First-principles data

tetragonal intermetallic Ba4Zn3Bi8 (space group P-4m2); r2SCAN+rVV10; position of the reflectivity dip 600 nm; dip reflectivity R_dip 31 %
tetragonal intermetallic Ti5Mn4Ag (space group P4/mmm); r²SCAN; position of the reflectivity dip 670 nm; dip reflectivity R_dip 50 %
orthorhombic intermetallic Ru3Ir (space group Pmm2); r²SCAN; position of the reflectivity dip 700 nm; dip reflectivity R_dip 65 %
tetragonal intermetallic La3Mg2Zn (space group P4/mmm); r²SCAN; position of the reflectivity dip 540 nm; dip reflectivity R_dip 58 %